Relaxed structures from a DFT study of interstitial H near the interface of SiO2 on relaxed Si0.25Ge0.75(001)

They can include metastable forms and reference structures, such as a clean host or a free molecule. Learned potentials proposed many of the starting structures, and made any amorphous part.

A periodic cell (Ge140H9O144Si132, charge +1), relaxed in HSE06:
425
Lattice="11.2212 11.2212 0 -11.2212 11.2212 0 0.0683 0.5976 30.4881" pbc="T T T"
O -0.651 5.576 0.108
O -0.651 16.802 0.113
O -0.076 0.309 0.361
O -0.083 11.535 0.366
Ge 1.666 7.425 0.475
O -5.836 9.296 0.463
O 5.385 9.296 0.455
O -7.631 11.112 0.455
O 3.59 11.112 0.46
Ge -4.542 12.394 0.492
Ge 6.677 12.401 0.486
Ge 1.672 18.643 0.478
Si 4.795 4.824 0.718
Si -4.534 6.379 0.733
Si 4.798 16.045 0.719
Si -4.535 17.601 0.733
Si 0.978 1.48 0.798
Si -1.135 10.369 0.824
Si 10.088 10.369 0.82
Si 0.975 12.702 0.8
Si -1.585 4.501 0.885
Si -1.58 15.724 0.89
Si -5.334 8.369 1.718
Si 5.888 8.373 1.713
Si -8.457 11.595 1.815
Si 2.763 11.6 1.817
Ge 2.899 5.816 1.859
Ge -5.552 14.154 1.919
Ge 5.672 14.157 1.922
Ge 2.906 17.037 1.866
Ge 0.1 8.641 1.956
Ge -2.878 11.412 2.023
Ge 8.347 11.421 2.012
Ge 0.104 19.862 1.955
Ge -0.169 3.037 2.087
Ge -0.159 14.263 2.096
Ge -2.902 5.753 2.325
Ge -2.901 16.977 2.325
Ge 1.443 4.409 3.309
Ge -6.93 7.271 3.276
Ge 4.281 7.28 3.263
Ge -4.159 9.817 3.316
Ge 7.058 9.833 3.303
Ge -9.636 10.023 3.308
Ge 1.581 10.027 3.306
Ge -7.054 12.835 3.32
Ge 4.168 12.838 3.322
Ge 1.463 15.625 3.325
Ge -1.363 7.281 3.419
Ge -1.358 18.501 3.419
Ge -1.514 1.607 3.504
Ge -1.511 12.827 3.5
Ge -4.208 15.415 3.572
Ge 7.018 15.412 3.578
Ge 0.041 0.143 4.731
Si 2.802 3.009 4.732
Si -8.307 8.625 4.746
Si 2.91 8.629 4.744
Ge -5.633 11.305 4.671
Ge 5.593 11.318 4.672
Ge 0.038 11.367 4.732
Ge -5.649 5.755 4.774
Ge 0.026 5.786 4.766
Ge 5.563 5.761 4.756
Si -2.745 8.614 4.831
Si 8.484 8.639 4.808
Si 2.832 14.236 4.759
Ge 0.04 17.011 4.767
Si -2.782 2.943 4.984
Si -2.784 14.167 4.974
Ge 1.434 1.597 6.13
Si 4.134 4.389 6.119
Ge -4.158 7.164 6.142
Ge 1.463 7.231 6.112
Ge 7.045 7.207 6.101
Si -6.985 9.976 6.148
Si 4.23 9.989 6.138
Ge 1.438 12.818 6.125
Ge 1.479 18.444 6.123
Si -1.36 4.384 6.194
Si -1.359 9.989 6.157
Si 9.865 9.991 6.161
Ge -4.214 12.702 6.168
Ge 6.997 12.71 6.183
Si -1.352 15.594 6.181
Si 4.185 15.593 6.162
Ge -5.588 8.592 7.535
Ge 5.631 8.617 7.532
Ge -8.372 11.375 7.541
Ge 2.852 11.386 7.544
Ge -5.712 14.148 7.468
Ge 5.594 14.19 7.547
Ge -2.716 17.058 7.51
Ge 0.027 2.986 7.564
Ge -2.758 5.762 7.577
Ge 2.806 5.779 7.555
Ge 0.022 8.602 7.559
Ge -2.762 11.334 7.578
Ge 8.472 11.351 7.574
Ge 0.046 14.219 7.568
Ge 2.835 16.997 7.561
Ge 0.035 19.823 7.556
Ge -4.441 15.827 8.702
Ge -1.38 1.582 8.991
Ge 1.436 4.361 8.999
Ge -6.992 7.199 8.977
Ge -1.389 7.199 9.003
Ge 4.185 7.24 8.951
Ge -4.159 9.936 8.997
Ge -9.761 9.973 9.002
Ge 1.464 9.97 8.991
Ge 7.061 9.96 8.992
Ge -1.324 12.749 8.966
Ge -7.028 12.801 9.022
Ge 4.21 12.808 9.007
Ge 1.462 15.581 9.005
Ge 7.057 15.552 8.984
Ge -1.379 18.436 9.02
H -3.496 14.879 9.745
Ge -0.002 5.743 10.402
Ge 5.545 5.831 10.408
Si -8.358 8.584 10.395
Si -2.783 8.58 10.406
Si 2.845 8.599 10.404
Ge -5.569 11.371 10.392
Ge 0.057 11.355 10.432
Ge 5.648 11.385 10.399
Si -8.388 14.219 10.405
Si 2.855 14.214 10.411
Si 8.473 14.19 10.389
Ge 0.018 16.962 10.398
Ge 5.618 16.976 10.376
Si -2.786 19.822 10.399
Ge 0.03 22.603 10.409
Si -2.532 13.978 10.607
Si -1.403 9.95 11.745
Si 4.252 9.964 11.748
Si -1.405 21.191 11.739
Si -1.395 4.33 11.775
Ge 1.458 7.148 11.762
Ge -4.189 7.176 11.778
Si -6.974 9.963 11.752
Ge -9.763 12.831 11.806
Ge 1.48 12.828 11.812
Ge 7.089 12.82 11.794
Si -7.012 15.579 11.768
Si -1.323 15.568 11.844
Si 4.224 15.592 11.769
Ge -4.174 18.411 11.779
Ge 1.463 18.378 11.767
Ge -4.15 12.754 11.863
Ge -0.029 8.537 13.098
Ge -8.305 11.385 13.147
Ge -0.034 19.77 13.088
Ge 0.019 3.013 13.225
Ge -2.791 5.719 13.15
Ge 2.833 5.712 13.216
Ge -5.631 8.573 13.195
Ge 5.59 8.577 13.197
Ge -2.71 11.321 13.233
Ge 2.928 11.378 13.159
Ge 8.494 11.366 13.187
Ge -5.557 14.286 13.175
Ge 5.663 14.278 13.166
Ge -2.795 16.938 13.161
Ge 2.838 16.933 13.215
Ge 0.066 14.216 13.272
Ge 1.407 9.955 14.421
Ge 1.403 21.18 14.418
Ge -1.377 7.081 14.557
Ge 4.139 7.195 14.641
Ge -4.129 9.889 14.608
Ge 7.1 9.917 14.579
Ge -6.877 12.821 14.579
Ge 4.354 12.824 14.584
Ge 9.846 12.821 14.642
Ge -1.374 18.314 14.553
Ge 4.137 18.419 14.643
Ge 1.453 4.338 14.734
Ge -1.366 12.811 14.663
Ge -4.213 15.679 14.702
Ge 7.008 15.679 14.688
Ge 1.481 15.568 14.762
Si 2.663 8.601 15.931
Si -2.705 19.743 15.935
Si 2.66 19.826 15.929
Ge 0.101 22.568 15.945
Si -2.7 8.502 15.953
Ge 0.111 11.335 15.96
Ge -5.456 11.364 15.999
Ge 5.771 11.363 15.997
Si -8.32 14.093 16.042
Si -2.784 14.236 16.006
Si 8.434 14.24 15.997
Ge 0.018 5.81 16.142
Ge 5.568 5.928 16.149
Si 2.918 14.089 16.06
Ge 0.018 17.038 16.143
Ge 5.573 17.145 16.142
Ge -7.445 10.38 17.035
Ge 3.787 10.373 17.035
Si -0.901 9.508 17.114
Si -9.165 12.091 17.12
Si 2.067 12.083 17.13
Si -0.904 20.739 17.103
Si 0.831 7.829 17.263
Si -4.005 12.772 17.35
Si 7.22 12.774 17.346
Si 0.826 19.06 17.261
Si -4.154 7.372 17.442
Si 7.071 7.386 17.434
Si -6.949 15.519 17.384
Si 4.287 15.523 17.393
Ge -1.306 4.198 17.501
Ge -1.302 15.423 17.502
H -0.284 3.152 17.972
H -0.279 14.378 17.972
O -2.804 12.13 18.296
O 8.424 12.137 18.293
O -3.477 6.249 18.39
O -3.46 17.487 18.375
O 3.297 5.074 18.491
O -4.718 8.534 18.465
O 6.508 8.543 18.463
H -7.244 10.025 18.504
H 3.989 10.016 18.504
Si -5.673 13.892 18.544
O 3.311 16.307 18.495
O -1.326 9.952 18.642
Si 5.558 13.891 18.55
O -1.326 21.177 18.633
O -9.359 12.047 18.775
O 1.875 12.032 18.785
O 1.023 7.705 18.91
O 1.014 18.939 18.908
O -6.862 12.838 18.962
O 4.368 12.84 18.973
Si -2.331 5.493 19.238
Si -2.33 16.721 19.234
Si -2.209 11.085 19.381
Si 9.017 11.092 19.377
O 0.909 16.458 19.645
O 0.9 5.226 19.653
Si -8.291 12.818 19.718
Si 2.934 12.823 19.721
Si 2.39 4.634 19.761
O -1.271 6.605 19.773
O 2.28 14.278 19.831
Si 2.395 15.858 19.756
O -1.269 17.825 19.782
O 2.288 3.054 19.861
O -5.004 14.401 19.924
O 6.241 14.392 19.926
Si 0.328 6.706 19.978
Si -4.56 9.154 19.956
Si 6.666 9.163 19.954
O -3.508 10.372 20.035
O 7.718 10.38 20.033
Si 0.331 17.934 19.977
O -3.055 4.82 20.527
O -6.006 9.688 20.483
O 5.221 9.699 20.481
O -1.249 11.837 20.467
O 9.98 11.838 20.463
O -3.067 16.043 20.512
O -4.071 8.009 21.006
O 7.153 8.018 21.005
Si -4.511 15.487 20.992
Si 6.721 15.479 20.999
O -5.631 16.65 21.051
O 5.593 16.635 21.056
O 2.997 5.145 21.151
O -8.028 12.219 21.175
O 3.19 12.247 21.189
O 3.001 16.348 21.155
O 3.989 7.525 21.273
O 3.989 18.732 21.275
O 0.666 7.155 21.484
O 0.672 18.378 21.484
Si 4.234 5.991 21.708
Si -6.792 8.996 21.731
Si 4.432 9.009 21.727
Si 4.236 17.197 21.711
Si -0.652 11.475 21.941
Si 10.572 11.474 21.939
O -8.084 9.835 22.189
O 3.14 9.85 22.181
O -1.153 9.963 22.171
O -10.261 11.464 22.179
O 0.958 11.466 22.176
O -1.151 21.183 22.166
Si -8.655 11.348 22.37
Si 2.564 11.359 22.372
O -4.367 14.719 22.389
O 6.861 14.71 22.395
Si -4.283 8.002 22.615
Si 6.94 8.011 22.613
O -5.676 8.802 22.914
O 5.547 8.812 22.912
O -1.304 12.472 23.023
O 9.916 12.469 23.02
Si 0.506 6.91 23.07
Si 0.508 18.131 23.068
O -4.33 6.491 23.167
O -4.329 17.72 23.164
O 4.216 5.839 23.314
O 4.215 17.05 23.318
O -0.199 5.494 23.384
O -3.069 8.69 23.372
O 8.153 8.697 23.374
O -0.199 16.716 23.382
Si -1.551 9.153 23.496
Si -1.548 20.376 23.493
O -0.468 8.004 23.719
O -0.469 19.225 23.716
O 1.929 7.002 23.809
O -8.113 11.87 23.802
O 3.101 11.872 23.808
O 1.93 18.223 23.809
Si -4.644 14.277 23.91
Si 6.58 14.269 23.916
O -6.012 13.444 24.056
O 5.208 13.442 24.06
Si -1.878 13.185 24.35
Si 9.343 13.182 24.348
O -1.35 3.46 24.352
O -3.487 13.246 24.351
O 7.734 13.235 24.358
O -1.34 14.682 24.361
Si 3.209 6.31 24.491
Si 3.208 17.529 24.492
Si -1.083 5 24.642
Si -1.082 16.224 24.642
Si -4.049 5.925 24.662
Si -4.05 17.152 24.658
O -2.45 5.837 24.832
O -1.551 10.076 24.782
O 6.568 15.643 24.794
O -4.659 15.65 24.788
O -2.451 17.057 24.828
O -1.541 21.302 24.777
Si -7.129 12.603 24.862
Si 4.09 12.604 24.866
O 2.805 5.015 25.348
O 3.934 7.389 25.442
O 2.798 16.238 25.352
O 3.935 18.61 25.44
O -4.695 6.986 25.714
O 6.527 6.991 25.711
O -1.405 12.445 25.709
O 9.826 12.447 25.707
O -8.017 13.665 25.682
O 3.203 13.667 25.685
O -6.461 11.582 25.944
O 4.756 11.58 25.945
O -0.252 5.154 26.009
Si -0.995 10.914 26
Si 10.234 10.915 25.997
O -0.252 16.388 26.009
O 0.616 10.777 26.114
O 0.625 21.998 26.112
Si 3.224 3.877 26.401
Si -6.03 7.595 26.437
Si 5.191 7.596 26.437
Si 3.222 15.099 26.403
O -5.997 9.161 26.862
O 5.221 9.16 26.867
O -6.567 15.413 27.077
O 4.652 15.417 27.076
Si -6.707 10.585 27.209
Si 4.509 10.584 27.211
O -1.641 10.307 27.354
O 9.587 10.306 27.35
O -8.311 10.437 27.375
O 2.904 10.433 27.374
Si -9.792 11.027 27.497
Si 1.423 11.026 27.497
O 2.186 3.842 27.611
Si -0.492 5.08 27.593
O 2.186 15.062 27.616
Si -0.492 16.302 27.592
O 5.009 6.715 27.783
O -9.894 12.599 27.805
O 1.326 12.598 27.806
O 5.005 17.94 27.785
O -1.993 5.585 27.952
O -1.993 16.807 27.954
O -0.277 3.56 28.15
O -0.28 14.779 28.141
Si -5.984 16.39 28.214
Si 5.235 16.394 28.214
O 0.578 6.095 28.276
O -4.423 15.985 28.345
O 6.796 15.99 28.34
O 0.58 17.31 28.282
Si 1.178 2.867 28.379
Si 1.175 14.087 28.378
O 5.036 11.165 28.65
Si -0.922 9.756 28.689
O 0.636 10.23 28.669
O -6.177 11.161 28.65
Si -0.916 20.976 28.686
O 0.642 21.45 28.667
O -0.882 8.16 28.861
O -0.875 19.38 28.858
Si -3.154 5.441 29.062
Si -3.152 16.659 29.065
Si 0.171 7.085 29.492
Si 0.175 18.305 29.495
O -3.69 6.837 29.739
H -3.785 13.55 29.74
H 7.425 13.558 29.73
O -6.701 16.204 29.651
O 4.52 16.205 29.652
O -3.689 18.055 29.741
O 1.565 2.834 29.941
O -1.723 10.388 29.935
O 9.502 10.385 29.932
O 1.556 14.057 29.941
O -2.559 4.487 30.25
Si -6.116 11.332 30.283
Si 5.104 11.335 30.282
O -2.552 15.708 30.253
H 2.743 9.041 30.433
H 2.749 20.258 30.436

A periodic cell (Ge140H9O144Si132, net moment 1 μB), relaxed in HSE06:
425
Lattice="11.2212 11.2212 0 -11.2212 11.2212 0 0.0683 0.5976 30.4881" pbc="T T T"
O -0.668 5.578 0.099
O -0.659 16.803 0.107
O -0.077 0.308 0.35
O 5.378 9.296 0.448
O -0.09 11.536 0.362
Ge 1.657 7.428 0.477
O -5.842 9.296 0.462
O -7.639 11.112 0.451
O 3.581 11.114 0.46
Ge -4.547 12.398 0.497
Ge 6.667 12.409 0.481
Ge 1.666 18.644 0.483
Si 4.791 4.826 0.72
Si -4.54 6.382 0.735
Si 4.791 16.049 0.722
Si -4.539 17.604 0.735
Si 0.974 1.479 0.796
Si -1.142 10.371 0.827
Si 10.085 10.372 0.818
Si 0.968 12.702 0.803
Si -1.597 4.502 0.883
Si -1.586 15.725 0.892
Si -5.338 8.372 1.721
Si 5.879 8.377 1.712
Si -8.46 11.595 1.815
Si 2.755 11.6 1.82
Ge 2.892 5.819 1.858
Ge -5.558 14.158 1.924
Ge 5.663 14.16 1.925
Ge 2.899 17.038 1.871
Ge 0.093 8.645 1.961
Ge -2.883 11.415 2.028
Ge 8.341 11.431 2.001
Ge 0.096 19.865 1.958
Ge -0.181 3.037 2.076
Ge -0.165 14.264 2.098
Ge -2.908 5.756 2.326
Ge -2.906 16.978 2.327
Ge 1.427 4.409 3.296
Ge -6.935 7.273 3.279
Ge 4.277 7.281 3.262
Ge -4.168 9.821 3.32
Ge 7.054 9.845 3.291
Ge -9.641 10.025 3.31
Ge 1.575 10.03 3.312
Ge -7.062 12.837 3.321
Ge 4.159 12.84 3.325
Ge 1.454 15.629 3.331
Ge -1.371 7.284 3.423
Ge -1.366 18.505 3.421
Ge -1.519 1.608 3.5
Ge -1.519 12.832 3.507
Ge -4.214 15.419 3.578
Ge 7.012 15.415 3.58
Ge 0.036 0.145 4.732
Si 2.784 3.017 4.718
Si -8.313 8.626 4.75
Si 2.905 8.63 4.746
Ge -5.637 11.312 4.676
Ge 5.587 11.319 4.671
Ge 0.033 11.371 4.738
Ge -5.653 5.758 4.778
Ge 0.022 5.788 4.764
Ge 5.556 5.766 4.761
Si -2.75 8.62 4.835
Si 8.473 8.652 4.797
Si 2.823 14.237 4.764
Ge 0.027 17.01 4.775
Si -2.786 2.944 4.984
Si -2.792 14.169 4.983
Ge 1.431 1.599 6.125
Si 4.117 4.387 6.103
Ge -4.162 7.168 6.146
Ge 1.46 7.231 6.114
Ge 7.047 7.218 6.091
Si -6.989 9.979 6.148
Si 4.227 9.989 6.14
Ge 1.429 12.825 6.135
Ge 1.472 18.444 6.126
Si -1.363 4.384 6.193
Si -1.367 9.997 6.166
Si 9.86 9.99 6.159
Ge -4.23 12.712 6.18
Ge 6.994 12.71 6.183
Si -1.37 15.604 6.195
Si 4.179 15.595 6.165
Ge -5.734 14.177 7.448
Ge -5.59 8.6 7.54
Ge 5.625 8.612 7.53
Ge -8.376 11.378 7.542
Ge 2.846 11.384 7.544
Ge 5.59 14.189 7.548
Ge -2.764 17.055 7.504
Ge 0.026 2.987 7.564
Ge -2.76 5.765 7.579
Ge 2.81 5.782 7.553
Ge 0.022 8.607 7.558
Ge 8.468 11.348 7.574
Ge -2.76 11.354 7.587
Ge 0.026 14.217 7.577
Ge 2.827 16.996 7.566
Ge 0.021 19.815 7.561
Ge -4.441 15.789 8.698
Ge -1.38 1.58 8.989
Ge 1.44 4.362 8.996
Ge -6.995 7.2 8.977
Ge -1.389 7.202 9.003
Ge 4.186 7.238 8.959
Ge -4.158 9.946 8.998
Ge -9.765 9.968 8.998
Ge 1.467 9.965 8.998
Ge 7.059 9.952 8.99
Ge -1.317 12.745 8.996
Ge -7.02 12.808 9.008
Ge 4.206 12.806 9.008
Ge 1.451 15.579 9.007
Ge 7.055 15.552 8.984
Ge -1.397 18.413 9.009
H -3.445 14.856 9.733
Ge 0.001 5.744 10.399
Ge 5.55 5.814 10.366
Si -8.358 8.585 10.399
Si -2.782 8.586 10.406
Si 2.848 8.598 10.397
Ge 0.062 11.35 10.427
Ge -5.562 11.388 10.396
Ge 5.647 11.381 10.396
Si -8.381 14.217 10.4
Si 2.85 14.213 10.413
Si 8.473 14.189 10.387
Ge 0.005 16.955 10.406
Ge 5.616 16.977 10.378
Si -2.787 19.81 10.396
Ge 0.03 22.599 10.408
Si -2.476 13.947 10.665
Si -6.967 9.968 11.747
Si -1.401 9.955 11.747
Si 4.253 9.959 11.747
Si -1.406 21.183 11.733
Si -1.393 4.33 11.772
Ge 1.462 7.149 11.759
Ge -4.188 7.179 11.777
Ge -9.759 12.83 11.799
Ge 1.476 12.826 11.815
Ge 7.088 12.816 11.791
Si -6.999 15.583 11.754
Si 4.221 15.591 11.769
Ge -4.179 18.386 11.762
Ge 1.462 18.372 11.763
Ge -4.122 12.749 11.87
Si -1.301 15.54 11.865
Ge -2.788 5.72 13.147
Ge -0.027 8.537 13.095
Ge -8.301 11.385 13.143
Ge -0.032 19.766 13.086
Ge 0.022 3.011 13.219
Ge 2.841 5.707 13.205
Ge -5.628 8.576 13.197
Ge 5.598 8.563 13.184
Ge -2.715 11.312 13.242
Ge 2.931 11.377 13.155
Ge 8.496 11.361 13.182
Ge -5.549 14.279 13.162
Ge 5.663 14.276 13.164
Ge -2.783 16.928 13.15
Ge 2.837 16.931 13.219
Ge 0.088 14.225 13.292
Ge 1.409 9.954 14.42
Ge 1.406 21.179 14.412
Ge -1.372 7.079 14.555
Ge 4.143 7.191 14.634
Ge -4.119 9.875 14.621
Ge 7.104 9.906 14.572
Ge -6.868 12.822 14.572
Ge 4.359 12.82 14.584
Ge 9.848 12.818 14.635
Ge -1.371 18.305 14.552
Ge 4.139 18.419 14.64
Ge 1.46 4.336 14.726
Ge -1.359 12.809 14.656
Ge -4.208 15.675 14.693
Ge 7.01 15.677 14.683
Ge 1.504 15.559 14.784
Si 2.668 8.596 15.926
Si -2.699 19.738 15.933
Si 2.662 19.827 15.927
Ge 0.104 22.567 15.94
Si -2.692 8.489 15.964
Ge 0.114 11.336 15.961
Ge -5.453 11.358 15.997
Ge 5.778 11.355 15.991
Si -8.315 14.091 16.035
Si -2.78 14.232 16
Si 8.436 14.237 15.992
Ge 0.025 5.806 16.137
Ge 5.573 5.925 16.143
Si 2.94 14.086 16.076
Ge 0.029 17.036 16.143
Ge 5.577 17.145 16.139
Ge -7.446 10.383 17.034
Ge 3.793 10.367 17.031
Si -0.893 9.504 17.115
Si -9.165 12.093 17.116
Si 2.076 12.078 17.131
Si -0.9 20.739 17.099
Si 0.838 7.824 17.261
Si -4.002 12.769 17.345
Si 7.224 12.769 17.34
Si 0.828 19.061 17.259
Si -4.148 7.361 17.446
Si 7.072 7.384 17.43
Si -6.947 15.517 17.378
Si 4.305 15.522 17.402
Ge -1.303 4.196 17.495
Ge -1.3 15.422 17.496
H -0.285 3.15 17.974
H -0.281 14.38 17.981
O -2.807 12.125 18.3
O 8.429 12.138 18.292
O -3.487 6.236 18.406
O -3.461 17.489 18.38
O 3.296 5.063 18.493
O -4.714 8.526 18.47
O 6.511 8.543 18.464
H -7.25 10.028 18.506
H 3.995 10.009 18.5
Si -5.67 13.892 18.537
O 3.324 16.306 18.503
O -1.319 9.95 18.645
Si 5.572 13.891 18.555
O -1.318 21.178 18.633
O 1.887 12.024 18.789
O -9.361 12.058 18.773
O 1.031 7.697 18.909
O 1.017 18.943 18.909
O -6.859 12.841 18.963
O 4.38 12.843 18.986
Si -2.328 5.486 19.239
Si -2.326 16.719 19.229
Si -2.207 11.081 19.38
Si 9.024 11.092 19.372
O 0.918 16.461 19.65
O 0.9 5.217 19.66
Si -8.287 12.816 19.718
Si 2.941 12.824 19.721
Si 2.392 4.63 19.765
O -1.269 6.603 19.769
O 2.281 14.276 19.83
Si 2.402 15.857 19.756
O -1.266 17.822 19.784
O 2.297 3.051 19.891
O -5.002 14.401 19.921
O 6.265 14.378 19.933
Si 0.33 6.701 19.975
Si -4.556 9.147 19.958
Si 6.672 9.165 19.952
O -3.502 10.363 20.04
O 7.727 10.38 20.033
Si 0.333 17.935 19.974
O -3.042 4.816 20.538
O -6.001 9.681 20.489
O 5.23 9.705 20.484
O -1.248 11.835 20.468
O 9.986 11.839 20.462
O -3.063 16.043 20.512
O -4.068 8.002 21.011
O 7.158 8.021 21.006
Si -4.508 15.487 20.986
Si 6.734 15.471 21.003
O -5.628 16.65 21.049
O 5.6 16.621 21.061
O 2.997 5.159 21.151
O -8.02 12.2 21.169
O 3.191 12.254 21.194
O 3.007 16.34 21.16
O 4 7.531 21.277
O 4 18.722 21.283
O 0.661 7.155 21.483
O 0.672 18.383 21.483
Si 4.239 5.994 21.706
Si -6.786 8.989 21.735
Si 4.442 9.016 21.729
Si 4.244 17.186 21.715
Si -0.651 11.475 21.94
Si 10.577 11.474 21.936
O -8.08 9.824 22.197
O 3.149 9.854 22.184
O -1.157 9.965 22.176
O -10.256 11.458 22.18
O 0.959 11.46 22.177
O -1.15 21.184 22.165
Si -8.65 11.339 22.368
Si 2.566 11.361 22.372
O -4.366 14.721 22.386
O 6.872 14.706 22.403
Si -4.279 7.995 22.618
Si 6.945 8.012 22.613
O -5.67 8.799 22.92
O 5.557 8.821 22.915
O -1.298 12.476 23.022
O 9.924 12.471 23.019
Si 0.508 6.913 23.068
Si 0.511 18.136 23.066
O -4.332 6.485 23.172
O -4.331 17.722 23.164
O 4.221 5.839 23.313
O 4.22 17.039 23.323
O -0.2 5.5 23.388
O -3.062 8.676 23.377
O 8.162 8.688 23.376
O -0.2 16.723 23.383
Si -1.549 9.153 23.5
Si -1.543 20.378 23.493
O -0.457 8.012 23.724
O -0.455 19.235 23.722
O 1.933 7.001 23.803
O -8.108 11.868 23.799
O 3.099 11.875 23.811
O 1.936 18.221 23.802
Si -4.642 14.278 23.906
Si 6.586 14.265 23.921
O -6.01 13.445 24.055
O 5.212 13.439 24.063
O -1.356 3.464 24.345
O -3.485 13.248 24.347
Si -1.876 13.189 24.346
Si 9.348 13.182 24.346
O 7.738 13.226 24.362
O -1.342 14.687 24.358
Si 3.211 6.309 24.487
Si 3.21 17.526 24.491
Si -1.084 5.002 24.643
Si -1.083 16.229 24.642
Si -4.049 5.922 24.667
Si -4.051 17.154 24.658
O -2.449 5.842 24.836
O -1.559 10.079 24.785
O 6.575 15.638 24.801
O -4.657 15.651 24.786
O -2.453 17.062 24.828
O -1.544 21.31 24.774
Si -7.127 12.604 24.86
Si 4.089 12.605 24.867
O 2.806 5.014 25.345
O 3.934 7.39 25.439
O 2.792 16.24 25.355
O 3.936 18.61 25.437
O -4.697 6.983 25.718
O 6.525 6.992 25.711
O -1.404 12.449 25.706
O 9.837 12.452 25.706
O -8.017 13.666 25.678
O 3.204 13.671 25.684
O -6.458 11.584 25.944
O 4.754 11.581 25.947
O -0.255 5.148 26.012
Si -0.999 10.917 26.001
Si 10.238 10.918 25.996
O -0.255 16.39 26.011
O 0.612 10.776 26.111
O 0.628 21.995 26.107
Si 3.222 3.877 26.399
Si -6.032 7.597 26.437
Si 5.189 7.596 26.438
Si 3.218 15.102 26.405
O -5.997 9.163 26.859
O 5.217 9.161 26.867
O -6.57 15.413 27.076
O 4.648 15.423 27.076
Si -6.705 10.587 27.211
Si 4.504 10.585 27.213
O 9.59 10.309 27.347
O -1.646 10.316 27.356
O -8.31 10.439 27.372
O 2.899 10.432 27.369
Si -9.792 11.028 27.495
Si 1.419 11.027 27.496
O 2.181 3.841 27.606
Si -0.497 5.08 27.596
O 2.183 15.061 27.617
Si -0.496 16.304 27.595
O 5.005 6.714 27.781
O -9.898 12.6 27.798
O 1.323 12.6 27.799
O 4.997 17.945 27.786
O -1.998 5.585 27.95
O -1.997 16.807 27.953
O -0.283 14.779 28.139
O -0.28 3.56 28.153
Si -5.986 16.39 28.216
Si 5.229 16.398 28.217
O 0.573 6.097 28.276
O -4.425 15.987 28.34
O 6.791 15.997 28.333
O 0.578 17.31 28.282
Si 1.176 2.866 28.379
Si 1.17 14.086 28.38
O 5.028 11.168 28.649
Si -0.927 9.76 28.691
O 0.632 10.233 28.667
O -6.177 11.162 28.65
Si -0.915 20.977 28.685
O 0.643 21.451 28.663
O -0.874 19.38 28.85
O -0.886 8.162 28.85
Si -3.161 5.445 29.061
Si -3.155 16.66 29.067
Si 0.164 7.089 29.492
Si 0.173 18.306 29.496
O -3.697 6.841 29.736
H -3.793 13.548 29.739
H 7.398 13.567 29.715
O -6.703 16.203 29.651
O 4.516 16.207 29.653
O -3.695 18.056 29.739
O 1.567 2.831 29.937
O -1.728 10.387 29.936
O 9.501 10.385 29.927
O 1.55 14.054 29.94
O -2.572 4.489 30.247
Si -6.119 11.335 30.286
Si 5.096 11.338 30.284
O -2.556 15.708 30.252
H 2.729 9.043 30.424
H 2.742 20.256 30.431
